## Ruddlesden–Popper Sr$_{3}$Ti$_{2}$O$_{7}$ (I4/mmm)
the study of doping limits (r2SCAN, against HSE06's band edges) results
p-type pinning level E$_{pin}$ − E$_{VBM}$: 1.29 eV

## Rb2KInCl6 (Fm-3m)
r2SCAN+rVV10 results
magnetic moment per atom: 0.0 μ_B/atom

## Ba$_{24}$Te$_{15}$SO$_{72}$ (P3m1)
HSE06 results
computed energy gap: 3.9 eV

## Ba$_{7}$PtAl$_{16}$O$_{32}$ (P1)
r2SCAN0 results
formation energy per atom: -3.2 eV atom⁻¹

## Na$_{3}$ScBr$_{6}$ (P-31c)
r2SCAN+rVV10 results
depth of the in-gap state of the self-trapped hole: 2.37 eV
self-trapping energy for holes: 0.831 eV

## ordered SrSe$_{0.2}$S$_{0.8}$ (I4/mmm)
TDDFT on the F centre (PBE0, in an embedded cluster) results
TDDFT ⟨E$_{abs}$⟩ of the F center: 2.50 eV
TDDFT transition energy of the lowest F-center sub-band: 2.41 eV
F-centre absorption band splitting by time-dependent density functional theory: 0.14 eV

## gallium sesquiselenide (R-3m)
r2SCAN+D4 results
formation energy per atom: -0.5 eV atom⁻¹
measured: Ga2Se3 (cubic, F-43m): formation enthalpy -408.8 kJ/mol (298 K)

## Ti$_{8}$C$_{3}$N$_{2}$ (C2/m), (20-1) surface
r2SCAN results
γ$_{surf}$: 2.0 J/m2